DFT results

With DFT (r2SCAN), we obtain for SmMgAl$_{4}$ [F$\bar{4}$3m, cubic] a volume of 19.9 A^3/atom.